## Ti8Ga2C3N3 (P-3m1)
r²SCAN results
bulk modulus: 200 GPa

## Sc2Cs3As3 (P21/m, #11)
r2SCAN+rVV10 results
mean Bader charge (Cs): 0.72 e
mean Bader charge (Sc): 1.62 e
mean Bader charge (As): -1.80 e

## C12H12Cl2CuN2O10 (P-1, #2)
r2SCAN+rVV10 results
electrons per atom (filled shells, N 2p): 3.6
band centre from the valence band top (filled shells, N 2p): -4.92 eV
electrons per atom (filled shells, H 1s): 0.6
band centre from the valence band top (filled shells, H 1s): -6.21 eV
electrons per atom (filled shells, Cu 3d): 9.2
band centre from the valence band top (filled shells, Cu 3d): -1.86 eV

## ZnCu2Ba (R3m, #160)
r²SCAN results
field gradient Vzz (Ba): -13.5 ×10²¹ V/m²
field gradient's asymmetry (Ba): 0.00
quadrupole coupling size (Ba): 77.2 MHz
highest NQR line (Ba): 38.6 MHz
field gradient Vzz (Zn): 8.68 ×10²¹ V/m²
field gradient's asymmetry (Zn): 0.00